Simulation summary

F3Ge (P-1) | DD-r2SCANH with spin-orbit coupling | calculated E_gap 8.39 eV
CaMgZnN2 (calcium magnesium zinc nitride) (P3m1) | r2SCAN meta-GGA | E_f -0.79 eV/atom
Ca-Au-Cd compound Ca5Au2Cd (I4/mcm) | r2SCAN+rVV10 | density 5.09 g/cm3 | formation energy with respect to competing phases -18 meV per atom | cohesive energy 3.07 eV/atom | Fermi-level density of states 0.66 per eV per atom
ZrPtSi (zirconium platinum silicide) (Pnma) | DFT (PBEsol) | fully quasi-harmonic average linear thermal expansivity at 300 K using the PBEsol functional 8.1 ppm/°C | magnitude ratio of negative to positive mode contributions to the CTE at 300 K (PBEsol) 0.0 % | mean linear CTE mismatch vs 8 × 10⁻⁶/K (300–1000 K, PBEsol) 0.4 ppm/°C